Simulation summary

compound & symmetry & system & functional & remark & surface energy per unit area [J/m²] \\
\hline
Pd$_4$AuHg$_3$(112) surface & P4/mmm, No. 123 & - & DFT (r2SCAN) & - & 0.98 \\
BiFeO$_4$(100) surface & I4$_1$md, No. 109 & - & r2SCAN+U+rVV10 & - & 1.11 \\
Pt$_4$CuBe$_2$(105) surface & I4/mmm, No. 139 & - & DFT (r2SCAN) & - & 1.92 \\
Sc$_4$Hf$_9$S$_{24}$(001) surface & C2/m, No. 12 & - & r2SCAN+rVV10 & - & 0.30 \\
B$_5$CN$_4$(013) surface & Pmma, No. 51 & - & DFT (r2SCAN) & - & 3.00 \\
CaNi4B & P6/mmm & (11-22) surface, no spin & DFT (r2SCAN) & - & 1.86 \\
Cu$_6$Hg$_3$Sb$_4$S$_{12}$(11$\bar{2}$0) surface & R3, No. 146 & - & DFT (r2SCAN) & - & 0.36 \\
MnFeSi(112) surface & Pnma, No. 62 & - & DFT (r2SCAN) & - & 1.95 \\
V$_2$CuGa$_4$(100) surface & P4/mbm, No. 127 & - & DFT (r2SCAN) & - & 1.57 \\
TlIn$_2$F$_7$(103) surface & Immm, No. 71 & - & r2SCAN+rVV10 & - & 0.54 \\
Zn$_3$Al$_6$SiP$_4$Se$_8$(106) surface & I$\bar{4}$2m, No. 121 & - & DFT (r2SCAN) & - & 0.77 \\
FeGeSi$_{30}$(110) surface & P1, No. 1 & spin-unpolarized & DFT (r2SCAN) & may be polar & 1.49 \\